Compound & Space group & Case & Method & Remark & Result \\
\hline
Pd$_{2}$BiO$_{4}$ (palladium bismuth oxide) & P$\bar{1}$, no. 2 & lead dopant on a bismuth site, 1 in 4 & HSE & doubtful: a missing or small moment may come from starting with too little spin, or none & substitution energy 0.7 eV \\
LaAu$_{6}$Si$_{2}$ (lanthanum gold silicide) & P4/mmm, no. 123 & - & r²SCAN & - & density of states N(E) averaged over approximately E$_{F}$ ± 0.4 eV 0.352 states/eV per atom \\